DFT results

When an aluminum atom occupying a mercury lattice site (Al_{Hg}) (site 2 of 4) in Hg4Cd2MgTe7 (space group P1, triclinic) (on 1 of 8 sublattice sites) is calculated with rev-vdW-DF2 (remark: doubtful: it includes the strain energy of another functional's geometry), the energy of substitution is -0.39 eV. We ran rev-vdW-DF2 on a gallium atom occupying a germanium lattice site (Ga_{Ge}) (site 1 of 3) in Ni3PdSr2Ge4 (space group C222, orthorhombic) (on 1 of 12 sublattice sites) (remark: doubtful: it includes the strain energy of another functional's geometry) and found that its energy of substitution is 0.09 eV. We ran r²SCAN on a rhenium atom occupying a tantalum lattice site (Re_{Ta}) (site 2 of 2) in anosovite-type Ta3N5 (on 1 of 18 sublattice sites) and found that its energy of substitution is 4.50 eV. We ran HSE06 on a niobium atom occupying a vanadium lattice site (Nb_{V}) in VScO4 (space group Cmcm, orthorhombic) (on 1 of 6 sublattice sites) (remark: doubtful) and found that its energy of substitution is -0.45 eV. When Ge substituting for C (2-fold site) in CsC2N5 (space group C2/c) (1 in 8) is calculated with r²SCAN, the energy of substitution is 3.46 eV. When an antimony atom occupying a phosphorus lattice site (Sb_{P}) in ZnAgPO4 (space group I-4, tetragonal) (on 1 of 5 sublattice sites) is calculated with r²SCAN, the energy of substitution is 5.07 eV. We ran PBEsol on Ni substituting for Pd in MgPtPd2 (space group P4/mmm) (1 in 16) and found that its energy of substitution is 0.49 eV. We ran SevenNet-l3i5 (machine-learned potential) on a gold atom occupying an iridium lattice site (Au_{Ir}) in PtCoIr (space group I4mm, tetragonal) (on 1 of 18 sublattice sites) and found that its energy of substitution is 0.83 eV. When an iron atom occupying a zinc lattice site (Fe_{Zn}) in ZnCdMgSe3 (space group Imm2, orthorhombic) (on 1 of 5 sublattice sites) is calculated with HSE06 (remark: doubtful: it includes the strain energy of another functional's geometry), the energy of substitution is 0.31 eV. When Al substituting for Ga (site 3 of 3) in Mg2AgGa8 (space group Cmmm) (1 in 24) is calculated with PBEsol, the energy of substitution is 0.08 eV. We ran PET-OMat-S (machine-learned potential) on Mn substituting for Cr in Hf2CrN3 (space group P-3m1) (1 in 8) and found that its energy of substitution is 0.40 eV. When K substituting for Ba in BaMnAl3 (space group Pm-3m) (1 in 8) is calculated with mBEEF (remark: doubtful: it includes the strain energy of another functional's geometry), the energy of substitution is 1.42 eV. We ran PBEsol on a niobium atom occupying a vanadium lattice site (Nb_{V}) (next to 4 Pt and 10 V) in PtV7 (space group I4/mmm, tetragonal) (on 1 of 28 sublattice sites) and found that its energy of substitution is 0.14 eV. When a copper atom occupying a germanium lattice site (Cu_{Ge}) in A15 Cr3Ge (on 1 of 8 sublattice sites) is calculated with LDA (remark: doubtful: it includes the strain energy of another functional's geometry), the energy of substitution is 1.36 eV. We ran SevenNet-0 (machine-learned potential) on a zinc atom occupying a gallium lattice site (Zn_{Ga}) (next to 3 As and 1 P) in ordered In0.625Ga0.375P0.125As0.875 (space group Pmm2, orthorhombic) (on 1 of 6 sublattice sites) and found that its energy of substitution is 0.15 eV. We ran r²SCAN on a zinc atom occupying a gallium lattice site (Zn_{Ga}) in GaCu2La2 (space group P4/mbm, tetragonal) (on 1 of 6 sublattice sites) and found that its energy of substitution is 0.62 eV. When a platinum atom occupying a nickel lattice site (Pt_{Ni}) (12-fold site) in Ni9CeSi2 (space group I4_1/amd, tetragonal) (on 1 of 18 sublattice sites) is calculated with r²SCAN, the energy of substitution is -0.63 eV. We ran PET-OMAD-S (machine-learned potential) on As substituting for S in V2CS2 (space group R-3m) (1 in 14) (remark: doubtful: it includes the strain energy of another functional's geometry) and found that its energy of substitution is 1.28 eV. When a copper atom occupying a cadmium lattice site (Cu_{Cd}) (next to 3 S and 1 Se) in ordered Mg0.25Cd0.75S0.75Se0.25 (space group P1, triclinic) (on 1 of 12 sublattice sites) is calculated with r²SCAN, the energy of substitution is 1.69 eV. When Pt substituting for Pd in Hf4PdGa (space group P4/mcc) (1 in 4) is calculated with PBEsol, the energy of substitution is -0.87 eV. When a ruthenium atom occupying an iron lattice site (Ru_{Fe}) in FeNbB4 (space group P6/mmm, hexagonal) (on 1 of 4 sublattice sites) is calculated with r²SCAN (remark: doubtful: a missing or small moment may come from starting with too little spin, or none), the energy of substitution is 0.16 eV. When Nb substituting for Hf (13-fold site) in Hf6RhSn2 (space group P-62m) (1 in 18) is calculated with N12, the energy of substitution is 0.44 eV. We ran r²SCAN on an osmium atom occupying an iron lattice site (Os_{Fe}) in FeCoScSi2 (space group I-4m2, tetragonal) (on 1 of 5 sublattice sites) and found that its energy of substitution is -0.44 eV. We ran optB88-vdW on an indium atom occupying an aluminum lattice site (In_{Al}) in AlTi3B4 (space group Pmmm, orthorhombic) (on 1 of 4 sublattice sites) (remark: doubtful: it includes the strain energy of another functional's geometry) and found that its energy of substitution is 1.19 eV. When As substituting for Mg in MgGeP2 (space group I-42d) (1 in 8) is calculated with HSE06 (remark: doubtful: it includes the strain energy of another functional's geometry), the energy of substitution is 3.31 eV. We ran PBEsol on an yttrium atom occupying a molybdenum lattice site (Y_{Mo}) in α-MoB2 (on 1 of 8 sublattice sites) and found that its energy of substitution is -1.28 eV. When a silicon atom occupying a boron lattice site (Si_{B}) (site 1 of 2) in ordered In0.5Al1.5BAs3 (space group P1, triclinic) (on 1 of 4 sublattice sites) is calculated with LDA (remark: doubtful: it includes the strain energy of another functional's geometry), the energy of substitution is -0.98 eV. When a beryllium atom occupying an arsenic lattice site (Be_{As}) in Ge2As2Te5 (space group P-3m1, trigonal) (on 1 of 8 sublattice sites) is calculated with r2SCAN+rVV10, the energy of substitution is -0.26 eV. When a silicon atom occupying a gallium lattice site (Si_{Ga}) (next to 2 As and 2 Sb) in ordered GaAs0.25Sb0.75 (space group P-4m2, tetragonal) (on 1 of 16 sublattice sites) is calculated with HSE06 (remark: doubtful: it includes the strain energy of another functional's geometry), the energy of substitution is 1.56 eV. We ran r²SCAN on a zinc atom occupying a gold lattice site (Zn_{Au}) (next to 8 Au and 4 Nb) in Au3Nb (space group P4/mmm, tetragonal) (on 1 of 24 sublattice sites) and found that its energy of substitution is -0.06 eV. When Sn substituting for Al (next to 4 Al and 8 Pt) in Pt4CuAl3 (space group C2/m) (1 in 12) is calculated with r²SCAN, the energy of substitution is 2.61 eV. When As substituting for Se (site 6 of 8) in TiVSn2Se8 (space group P1) (1 in 16) is calculated with rVV10, the energy of substitution is 0.72 eV.